{"compound": "tetragonal ZnBeSe2", "space_group": "No. 122", "method": "r2SCAN's bands fitted to HSE06's (with spin-orbit coupling)", "band gap of the bands used, in HSE06 with spin-orbit coupling [eV]": 3.46}
{"compound": "Y2ScN3", "space_group": "P-3m1", "method": "r2SCAN's bands fitted to HSE06's (with spin-orbit coupling)", "band gap of the bands used, in HSE06 with spin-orbit coupling [eV]": 0.98}
{"compound": "orthorhombic Hf2N2S", "space_group": "No. 71", "method": "r2SCAN's bands fitted to HSE06's (with spin-orbit coupling)", "band gap of the bands used, in HSE06 with spin-orbit coupling [eV]": 3.14}
{"compound": "MgBeTe2", "space_group": "I-42d", "method": "r2SCAN's bands fitted to HSE06's (with spin-orbit coupling)", "band gap of the bands used, in HSE06 with spin-orbit coupling [eV]": 2.58}
{"compound": "Hg2Zn2TeS3", "space_group": "C2", "method": "r2SCAN's bands fitted to HSE06's (with spin-orbit coupling)", "band gap of the bands used, in HSE06 with spin-orbit coupling [eV]": 1.26}
{"compound": "rhombohedral RbBiTe2", "space_group": "No. 166", "method": "r2SCAN's bands fitted to HSE06's (with spin-orbit coupling)", "band gap of the bands used, in HSE06 with spin-orbit coupling [eV]": 0.79}
{"compound": "monoclinic ScNbO2(SeO3)2", "space_group": "No. 14", "method": "r2SCAN's bands fitted to HSE06's (with spin-orbit coupling)", "band gap of the bands used, in HSE06 with spin-orbit coupling [eV]": 4.98}
{"compound": "monoclinic ordered BeTe0.6Se0.4", "space_group": "No. 5", "system": "temperature: 600, bands: hse06, carriers: holes, doping: 19", "method": "r2SCAN's bands fitted to HSE06's (with spin-orbit coupling)", "band gap of the bands used, in HSE06 with spin-orbit coupling [eV]": 2.61}
{"compound": "tetragonal AgZn2InS4", "space_group": "No. 121", "method": "r2SCAN's bands fitted to HSE06's (with spin-orbit coupling)", "band gap of the bands used, in HSE06 with spin-orbit coupling [eV]": 2.18}
{"compound": "KZn4P3", "space_group": "R-3m", "method": "r2SCAN's bands fitted to HSE06's (with spin-orbit coupling)", "band gap of the bands used, in HSE06 with spin-orbit coupling [eV]": 1.14}
{"compound": "trigonal Bi4MgTe7", "space_group": "No. 164", "method": "r2SCAN's bands fitted to HSE06's (with spin-orbit coupling)", "band gap of the bands used, in HSE06 with spin-orbit coupling [eV]": 0.16}
{"compound": "Cd2SeS", "space_group": "Pna21", "system": "temperature: 600, bands: hse06, carriers: electrons, doping: 19", "method": "r2SCAN's bands fitted to HSE06's (with spin-orbit coupling)", "band gap of the bands used, in HSE06 with spin-orbit coupling [eV]": 1.77}
{"compound": "monoclinic Mg2HgTe3", "space_group": "No. 9", "method": "r2SCAN's bands fitted to HSE06's (with spin-orbit coupling)", "band gap of the bands used, in HSE06 with spin-orbit coupling [eV]": 1.80}
{"compound": "high-temperature clinoenstatite (magnesium metasilicate)", "space_group": "No. 15", "method": "r2SCAN's bands fitted to HSE06's (with spin-orbit coupling)", "band gap of the bands used, in HSE06 with spin-orbit coupling [eV]": 6.59}
{"compound": "cubic Sr2Si", "space_group": "Fm-3m", "system": "temperature: 900, bands: hse06, carriers: electrons, doping: 19", "method": "r2SCAN's bands fitted to HSE06's (with spin-orbit coupling)", "band gap of the bands used, in HSE06 with spin-orbit coupling [eV]": 0.74}
{"compound": "tetragonal MgSnP2", "space_group": "No. 122", "system": "temperature: 900, bands: hse06, carriers: electrons, doping: 19", "method": "r2SCAN's bands fitted to HSE06's (with spin-orbit coupling)", "band gap of the bands used, in HSE06 with spin-orbit coupling [eV]": 2.09}
{"compound": "tetragonal Tl2CdSnTe4", "space_group": "No. 121", "system": "temperature: 900, bands: hse06, carriers: holes, doping: 19", "method": "r2SCAN's bands fitted to HSE06's (with spin-orbit coupling)", "band gap of the bands used, in HSE06 with spin-orbit coupling [eV]": 0.68}
{"compound": "Li2Tl2GeTe4", "space_group": "Fmm2", "method": "r2SCAN's bands fitted to HSE06's (with spin-orbit coupling)", "band gap of the bands used, in HSE06 with spin-orbit coupling [eV]": 0.80}
{"compound": "tetragonal Au4SnO4", "space_group": "No. 86", "method": "r2SCAN's bands fitted to HSE06's (with spin-orbit coupling)", "band gap of the bands used, in HSE06 with spin-orbit coupling [eV]": 0.78}
{"compound": "tetragonal Ag2GaBO4", "space_group": "No. 82", "method": "r2SCAN's bands fitted to HSE06's (with spin-orbit coupling)", "band gap of the bands used, in HSE06 with spin-orbit coupling [eV]": 2.03}
{"compound": "tetragonal CuZn2AlTe4", "space_group": "No. 121", "method": "r2SCAN's bands fitted to HSE06's (with spin-orbit coupling)", "band gap of the bands used, in HSE06 with spin-orbit coupling [eV]": 1.97}
{"compound": "zinc-blende GeSi", "space_group": "F-43m", "method": "r2SCAN's bands fitted to HSE06's (with spin-orbit coupling)", "band gap of the bands used, in HSE06 with spin-orbit coupling [eV]": 1.03}
{"compound": "kochkarite (PbBi4Te7)", "method": "r2SCAN's bands fitted to HSE06's (with spin-orbit coupling)", "band gap of the bands used, in HSE06 with spin-orbit coupling [eV]": 0.21}
{"compound": "tetragonal AgCuCdSiTe4", "space_group": "No. 82", "method": "r2SCAN's bands fitted to HSE06's (with spin-orbit coupling)", "band gap of the bands used, in HSE06 with spin-orbit coupling [eV]": 0.92}